compound	system	method	remark	result
SiH₄* dissociation to SiH₃* + H* on Si/Mo(110) with 10.7 Si atoms/nm²	1.12 nm² cell	r²SCAN+rVV10//rev-vdW-DF2	the same calculation in rev-vdW-DF2 missed its lab check on clean surfaces' barriers	forward barrier E_a,fwd, referenced to the adsorbed reactant 0.22 eV; reverse activation energy relative to the separately adsorbed products 1.47 eV; E_TS − E(gas-phase reactant) -0.04 eV
the reaction AlH2(Cp)* → AlH2* + (Cp)* on Al-terminated Al3Ta(110)	-	optB88-vdW//rev-vdW-DF2	the same calculation in rev-vdW-DF2 missed its lab check	forward barrier E_a,fwd, referenced to the adsorbed reactant 0.90 eV; E_TS − E(gas-phase reactant) -1.55 eV
the reaction Al(dmap)(CH3)2* → Al(dmap)(CH3)* + CH3* on Al-terminated θ-CuAl2(001)	dmap: 1-dimethylamino-2-propoxide	optB88-vdW//rev-vdW-DF2	the same calculation in rev-vdW-DF2 missed its lab check	forward barrier E_a,fwd, referenced to the adsorbed reactant 0.39 eV; E_TS − E(gas-phase reactant) -1.38 eV
the reaction cyclo[CH2CHCHCHCHCH]* → C6H6* + H* on Ru(0001)	-	optB88-vdW//rev-vdW-DF2	the same calculation in rev-vdW-DF2 missed its lab check	forward barrier E_a,fwd, referenced to the adsorbed reactant 0.53 eV
the reaction CH2NH* → CH2N* + H* on Ni/Si-terminated NiSi(111)	-	optB88-vdW//rev-vdW-DF2	the same calculation in rev-vdW-DF2 missed its lab check	forward barrier E_a,fwd, referenced to the adsorbed reactant 1.54 eV; E_TS − E(gas-phase reactant) -0.86 eV
the reaction CH3CH2CH3* → CH3CH2CH2* + H* on Si-terminated CoSi2(111)	-	r²SCAN+rVV10//rev-vdW-DF2	the same calculation in rev-vdW-DF2 missed its lab check	forward barrier E_a,fwd, referenced to the adsorbed reactant 1.13 eV; E_TS − E(gas-phase reactant) 0.83 eV
*COOH → *CO₂ + *H over Ir(211)	-	RPBE//rev-vdW-DF2	-	forward barrier E_a,fwd, referenced to the adsorbed reactant 1.08 eV
CH₂NH₂(ads) → CH₂NH(ads) + H(ads) on hexagonal MoSi₂(101̄1) (Si termination)	-	rev-vdW-DF2	this method missed its lab check; the surface itself rearranges	forward barrier E_a,fwd, referenced to the adsorbed reactant 0.90 eV
reaction C2H4* → 2 CH2* on Si-terminated MnP-type RhSi(011) (axes b < a < c)	-	optB88-vdW//rev-vdW-DF2	the same calculation in rev-vdW-DF2 missed its lab check	forward barrier E_a,fwd, referenced to the adsorbed reactant 1.76 eV; E_TS − E(gas-phase reactant) 0.69 eV
reaction H2* → 2 H* on Si-terminated C54-TiSi2(111) precovered with 8.8 Si per nm²	1.36 nm² cell	rev-vdW-DF2	this method missed its lab check on clean surfaces' barriers; DFT didn't follow the whole path	forward barrier E_a,fwd, referenced to the adsorbed reactant 0.82 eV; reverse activation energy relative to the separately adsorbed products 1.19 eV; E_TS − E(gas-phase reactant) 0.76 eV
AlH₂F* → AlH₂* + F* on Al/Ni-terminated NiAl(110)	-	rev-vdW-DF2	this method missed its lab check	forward barrier E_a,fwd, referenced to the adsorbed reactant 0.82 eV; E_TS − E(gas-phase reactant) -1.18 eV
*CH₂C(O)O → *CHC(O)O + *H over Rh(211)	-	optB88-vdW//rev-vdW-DF2	the same calculation in rev-vdW-DF2 missed its lab check	forward barrier E_a,fwd, referenced to the adsorbed reactant 0.86 eV